DFT results

compound  case  method  remark  molecular adsorption energy (negative if bound) [eV]
amorphous SiO2 with 4.1 OH/nm²  MoO2Cl2 adsorbed on a full inhibitor layer of tris(dimethylamino)(methyl)silane (bound by SiMe(NMe2)3 + H* → SiC5H15N2* + C2H7N; 1.4 per nm²), less one molecule per cell,, 1.45 nm² supercell  r2SCAN+rVV10  not checked against measurements; one patch of a glass that a learned potential made; the slab has a lower form  -0.91
clean (0001) surface of ruthenium  bis(dimethylamino)dimethylsilane adsorbed, 1.01 nm² supercell  RPBE//r2SCAN+rVV10  not checked against measurements  0.85
clean (110) surface of tungsten  tetraisopropoxohafnium adsorbed on a full inhibitor layer of (dimethylamino)trimethylsilane (bound by SiMe3(NMe2) → SiC5H14N* + ½ H2; 2.0 per nm²), 1.48 nm² supercell  rev-vdW-DF2//r2SCAN+rVV10  not checked against measurements  -0.73
a-Si3N4 with an areal density of 4.3 per nm² for NH2 and 4.3 per nm² for NH  (cyclopentadienyl)tris(dimethylamido)hafnium adsorbed on a full inhibitor layer of pivalic acid (bound by tBuCOOH + NH2* → C5H9O2* + NH3; 3.4 per nm²), less one molecule per cell,, 1.16 nm² supercell  optB88-vdW//r2SCAN+rVV10  not checked against measurements; one patch of a glass that a learned potential made; the slab has a lower form  -1.15